crystal & symmetry & functional & excess enthalpy over a mechanical mixture of R3m ZnTlGaO4 and R3m ZnTlAlO4 [meV atom⁻¹] \\
\hline
monoclinic Ga2AlTl3Zn3O12 & Cm, #8 & PBE & -1.430 \\